First-principles data

When NiCuTe(110) (F-43m) (10.2 Å slab) is calculated with OFR2, the density of states within about 0.2 eV of the Fermi level is 0.502 states/eV per atom.
When a (11-20) film of Ni2Ga2Al (about 8 Å thick (on the ordered crystal's own axes), with Si for the outermost Al) is calculated with r²SCAN, the density of states within about 0.2 eV of the Fermi level is 0.403 states/eV per atom.
We ran HSE06 on MgHfPtZn(110) (F-43m) (4.5 Å slab) and found that its density of states within about 0.2 eV of the Fermi level is 0.463 states/eV per atom.
We ran HISS+SOC on the (100) surface of BaZn2AlGe (I4mm) (13.3 Å film) and found that its density of states within about 0.2 eV of the Fermi level is 0.301 states/eV per atom.
When CaMg2Y3(110) (P4/mmm) (7.9 Å slab) is calculated with PBEsol, the density of states within about 0.2 eV of the Fermi level is 1.208 states/eV per atom.
When CsReCl6(11-20) (R-3) (14.0 Å slab) is calculated with PBEsol, the density of states within about 0.2 eV of the Fermi level is 0.662 states/eV per atom, the spin polarisation near the Fermi level is 99.99 % and the largest spin moment on one atom is 1.268 μB.
We ran BLYP on IrNiSi(110) (F-43m) (11.5 Å slab) and found that its density of states within about 0.2 eV of the Fermi level is 0.574 states/eV per atom.
We ran r²SCAN on the (100) surface of PdCu5 (Cmmm) (5.5 Å film) and found that its density of states within about 0.2 eV of the Fermi level is 0.297 states/eV per atom.
We ran HSE06 on Al2Cu (P2_1/m) and found that its density of states within about 0.2 eV of the Fermi level is 0.267 states/eV per atom.
We ran vdW-DF on LaVNiP2 (I-4m2) and found that its density of states within about 0.2 eV of the Fermi level is 0.593 states/eV per atom, its spin polarisation near the Fermi level is 16.01 % and its largest spin moment on one atom is 1.284 μB.
When CuGe2P3(100) (Imm2) (7.6 Å slab) is calculated with PBEsol, the density of states within about 0.2 eV of the Fermi level is 0.224 states/eV per atom.
When the (10-10) surface of SrAu2AgZn2 (P-3m1) (15.4 Å film) is calculated with r²SCAN+SOC, the density of states within about 0.2 eV of the Fermi level is 0.345 states/eV per atom.